Within DFT (PBEsol), the melilite-type Be2Y2SiO7(1 0 0) surface (7.3 Å slab) is found to have an electron affinity of 1.60 eV.
The (11-20) surface of Cd3HgTe4 (P3m1) (6.9 Å film) was studied in DFT-LDA (remark: doubtful: it includes the strain energy of another functional's geometry), where its surface energy equals 0.33 J/m².